1. bare (0001) face of ruthenium, reaction RuO4 → RuO3* + O* at a full inhibitor layer of butyl(dimethylamino)dimethylsilane (bound by SiMe2(nBu)(NMe2) → SiC8H20N* + ½ H2; 1.9 per nm²), 1.57 nm² cell: optB88-vdW//r²SCAN+rVV10 (remark: not checked against measurements; the inhibitors move aside, over an unknown barrier) reaction energy with the products still adsorbed, referenced to the separated reactants -4.51 eV
2. amorphous HfO2 with 6.7 OH per nm², reaction C5H7O2* + H2O → Hacac + OH* at a full inhibitor layer of acetylacetone (enol) (bound by Hacac + OH* → C5H7O2* + H2O; 3.3 per nm²), 1.19 nm² cell: optB88-vdW//r²SCAN+rVV10 (remark: r2SCAN+rVV10 missed its lab check on layers' densities and losses; one patch of a glass that a learned potential made) ΔE<sub>rxn</sub> (separated reactants → separated products) 0.84 eV
3. NH_ads → H_ads + N_ads on the (110) surface of molybdenum: rev-vdW-DF2 (remark: not checked against measurements) ΔE<sub>rxn</sub> (species adsorbed separately) -0.20 eV
4. bare (110) face of tungsten, reaction HfCl4 → HfCl3* + Cl* at a full inhibitor layer of C6H6 (bound by C6H6 → C6H5* + ½ H2; 2.7 per nm²), less one molecule per cell,, 1.48 nm² cell: rev-vdW-DF2//r²SCAN+rVV10 (remark: not checked against measurements; its electronic state is in doubt) reaction energy with the products still adsorbed, referenced to the separated reactants -2.52 eV